DFT results

Calculations on MgH2F4 (P21/c) with r2SCAN+rVV10 yield a formation enthalpy of -2.60 eV atom⁻¹. Calculations on CoNi5In2 (Amm2, No. 38) with r²SCAN yield a maximum local magnetic moment of 1.78 μB, a Js of 0.00 T, an absolute DOS spin polarization at EF of 0.0 % and an energy of the lowest non-ferromagnetic order relative to the ferromagnetic state of -97 meV per magnetic atom. With r²SCAN, we obtain for LiAlTe2 (P3m1) a density of 3.95 g cm⁻³, a decomposition energy (negative if stable) of 148 meV per atom and a cohesive energy (E_coh) of 3.14 eV atom⁻¹. With r²SCAN, we obtain for HfZr2O6 (C2/c) an electronic part of the relative permittivity at the r²SCAN level of 4.96.